Calculations on an Ag_i center in silver gold chloride (AgAuCl4) (C2/c) (host decomposition products as atomic reservoirs) with r2SCAN+rVV10 with HSE06 band edges (remark: further charges may be stable) yield a formation energy at the VBM for charge state +1 of -0.56 eV.
With HSE06, we obtain for zinc interstitial migration in yttrium aluminum oxide (Y3Al5O12) (Ia-3d) (garnet, doubly positive) an Em (3D) of 0.83 eV.
With HSE06, we obtain for a random solid solution of SrxBa1−xWO4 (x = 0.65) (I41/a) an Eg to the CB edge at the BZ-boundary k-point (0, 0, 1) of 6.23 eV, a band gap from the valence band maximum to the conduction band edge near k = (0.36, 0.54, 0) of 6.34 eV and a band gap from the valence band maximum to the conduction band edge near k = (0.3, 0.06, 1) of 6.44 eV.
Calculations on the (001) surface of LiNbWO6 (P-421m) (ending in Li over 2 O, from the bulk band edges) with HSE06 yield an EA of 3.7 eV.
With r2SCAN, we obtain for a (100) slab of eta-W3Fe3N (terminated by Fe2N (out of Fe2N2), with 2 Fe beneath) a work function Φ of 4.3 eV.
Calculations on a Zr_Y center in potassium yttrium fluoride (KY3F10) (Fm-3m) with HSE06 yield a trap level Et − Ev (0/+1) of 7.16 eV, a trap depth Ec − Et (0/+1) of 2.00 eV, a trap level Et − Ev (-3/-2) of 8.97 eV and a trap depth Ec − Et (-3/-2) of 0.19 eV.
With r2SCAN with HSE06 band edges, we obtain for Ga on In's site in luzonite-type InGa3P4 (P-43m) (in the growth that favours it most) (remark: Its formation energy is below zero at every Fermi level, so either the crystal takes up this defect in bulk, or a competing phase that would limit it isn't listed) a formation energy at the VBM for charge state 0 of -0.18 eV.
Calculations on a (211) slab of A15 Mo3Ga (Pm-3n) (Mo-terminated, with MoGa beneath) with r2SCAN yield a work function Φ of 4.2 eV.